DFT results

[r2SCAN] missing O atom with H added, near the boundary of amorphous HfO2 on amorphous InGaZnO4, z = 5.7 Å into amorphous HfO2, with z = 0 at interface 1 (remark: one site in one model; a lower structure may be missing; the passivant doesn't stay bonded at the defect; binding against interstitial H probably comes from the glass's unlike sites, not an attraction; includes a wider rearrangement of the stack; not checked against measurements): binding energy (positive if bound) relative to interstitial H 5.6 Å into the amorphous HfO2 (Fermi level at mid-gap of amorphous InGaZnO4) = 0.25 eV